{"formula": "monoclinic S8SnTiZr2", "sg": "P2/m", "case": "As-on-S substitution (As_S) (site 2 of 4), 1 of 16 replaced", "xc": "HSE06+D3(BJ)", "calculated highest occupied to lowest unoccupied eigenvalue gap [eV]": 0.000}
{"formula": "orthorhombic F7FrTl2", "sg": "Cmmm", "case": "neutral Tl-site vacancy (V_Tl), supercell of 30 atoms", "xc": "DFT (PBEsol)", "calculated highest occupied to lowest unoccupied eigenvalue gap [eV]": 0.000}
{"formula": "monoclinic AsH4NaO5", "sg": "P2_1/m", "case": "Sn-on-As substitution (Sn_As), 1 of 4 replaced", "xc": "DD-RSH-CAM", "calculated highest occupied to lowest unoccupied eigenvalue gap [eV]": 7.320, "net spin magnetization integrated over the cell [Bohr magnetons]": 1, "largest single-site spin moment (m_max) [Bohr magnetons]": 0.902}
{"formula": "ZrSe2Br2", "sg": "P-1", "case": "neutral Br interstitial, 30-atom cell", "xc": "DD-r²SCANH", "calculated highest occupied to lowest unoccupied eigenvalue gap [eV]": 1.265, "net spin magnetization integrated over the cell [Bohr magnetons]": 1, "largest single-site spin moment (m_max) [Bohr magnetons]": 0.327}